Calculated properties

formula; space group; functional; mean atomic volume [Å³/atom]
Sc-Ag-Sn compound Sc₅Ag₄Sn; P4/mmm, No. 123; DFT-r2SCAN; 21
LaY₄LuO₉ (lanthanum yttrium lutetium oxide); Cm, No. 8; DFT-r2SCAN; 14